Calculated properties

Q: What does mTASK give for rhombohedral carbon dioxide (CO2) (R-3m) (at 1.5 GPa)?
A: The onset of strong absorption (10 per μm) is 10.16 eV, the reflectance at 589 nm is 3.386 %, the refractive index at 589 nm is 1.451, the extinction coefficient at 589 nm is 0.000, the refractive index at 193 nm is 1.561 and the extinction coefficient at 193 nm is 0.000.
Experimentally, CO2 (solid, Pa-3) at ambient pressure has a refractive index of 1.41 (at 589 nm).